Experimentally, AlAs (zincblende, F-43m) has a density of 3.76 g/cm³ (calculated from lattice parameter). With PBE, we obtain for AlAs in Pa-3 a density of 3.909 g/cc, an avg. NN distance r_NN of 2.440 Å, a unit-cell edge length a of 7.023 Å and a ⟨d_NN⟩ (Al site, 4-fold coordination) of 2.510 Å.
With PBEsol, we obtain for K5AgTe3 in P-62m an average volume per atom of 42.6 Å³ per atom.
As measured, BeSe (zincblende, F-43m) has a smallest direct gap of 5.5 eV (direct gap at zone centre). Calculations on wurtzite beryllium selenide in P6₃mc with GW (G0W0@PBE) yield a calculated lowest direct band-gap energy E_dir of 5.376 eV.
Calculations on ordered Sn₀.₅Ge₀.₅O₂ in P2₁/c ((100) in-plane biaxial strain of -0.75%) with PBE yield an E_strain of 1.384 meV/atom and an average in-plane stress (tensile positive) of -2.325 GPa.
With PBEsol, we obtain for Al₂CuRu in P4/mmm (remark: doubtful: it includes the strain energy of another functional's geometry) a heat of formation of -0.50 eV per atom.
Calculations on ordered Hg₃P₀.₅As₀.₅ in P-6m2 (lattice fixed to that of Ag₆PAs) with LDA yield a DOS within ~0.2 eV of E_F of 0.353 states/eV per atom.
Calculations on D019 YAl3 in P63/mmc (-2.4% biaxial strain in the (0001) plane) with PET-OMAD-S (machine-learned potential) yield an E_strain of 8.164 meV/atom and an average in-plane stress (tensile positive) of -2.917 GPa.
Calculations on Ag₂ClF in P4/mmm with LDA (remark: doubtful) yield a c11 of 86.77 GPa, a c12 of 86.90 GPa, a c13 of 52.09 GPa, a c33 of 148.1 GPa and a c44 of -1.73 GPa.
With r²SCAN, we obtain for V₂Nb₃CN₄ in Amm2 ((010) in-plane biaxial strain of +1.5%) a maximum first-shell Nb–neighbour separation r_max of 2.246 Å and a (010) out-of-plane strain of -0.912 %.
With optB88-vdW, we obtain for Ba2HfO4 in I4/mmm (at 12 GPa) a calculated E_gap of 3.54 eV.
Calculations on V₂TaHfS₈ in P2/m with LDA yield an average volume per atom of 17.5 Å³ per atom.
With PBEsol, we obtain for Fe2PtNi5 in Pmmm (-2.4% biaxial strain in the (100) plane) a magnetic moment per atom of 1.16 μB/atom.
Experiment gives WO3 (P21/c) a density of 7.16 g/cm³ (crystalline, approximate). Calculations on tungstic oxide (WO₃) in Pbca with PBE yield a unit-cell edge length a of 7.561 Å, a lattice constant b of 7.843 Å, a lattice parameter c of 7.723 Å, a density of 6.724 g/cc, an avg. NN distance r_NN of 1.813 Å and a minimum first-shell distance around O of 1.787 Å.
Calculations on GeC₃ in Imm2 with PBEsol (remark: doubtful: the gap is so narrow that the bands may be crossed or inverted) yield a calculated E_gap of 0.12 eV.
Calculations on Ge2SSe in R-3m (at 2 GPa) with PET-OMAD-S (machine-learned potential) (remark: without LO-TO splitting) yield a highest Γ-point phonon frequency of 195 cm-1.
Calculations on ordered AlSe₀.₅S₀.₅ in P2₁/m with HSE06@PBE yield a calculated E_gap of 2.18 eV.
With PBE, we obtain for IrNi3Ge2Si2 in Pm (+3% biaxial strain in the (001) plane, other dimensions held) a DOS within ~0.2 eV of E_F of 0.331 states/eV per atom, an E_strain of 26.55 meV/atom and an average in-plane stress (tensile positive) of 9.598 GPa.
Calculations on a two-dimensional (2D) nanosheet of ordered GaSe₀.₅S₀.₅ (biaxial strain ε_∥ = +3%) with r²SCAN yield a VBM depth below vacuum of 6.14 eV.
With PBEsol, we obtain for TaZrCN in P3m1 ((0001) in-plane biaxial strain of -0.5%) a DOS within ~0.2 eV of E_F of 0.224 states/eV per atom and an avg. Fermi velocity v_F of 5.373 10⁵ m/s.
With r²SCAN, we obtain for Cd7S4Se3 in R3m a reciprocal of the direction-averaged inverse hole effective mass of 0.376 m₀.
Calculations on a two-dimensional (2D) nanosheet of GeGaSbTe₄ with HSE06 (remark: doubtful) yield an EA of 4.97 eV.
With HSE06@PBE, we obtain for Sn2OH2 in C2/m (-1.5% biaxial strain in the (010) plane) a calculated lowest direct band-gap energy E_dir of 0.773 eV.
Calculations on TiSiP₂O in Cc with PBEsol yield a density of 2.814 g/cc, an avg. NN distance r_NN of 1.923 Å, a unit-cell edge length a of 10.72 Å, a lattice constant b of 6.460 Å, a lattice parameter c of 5.246 Å and a cell angle beta (conventional cell) of 90.30 deg.
Calculations on Sc₂Ge₂Te₅ in P-3m1 with LDA yield a frequency of the lowest Γ-point optical mode (negative values denote imaginary frequencies) of 38.68 cm-1.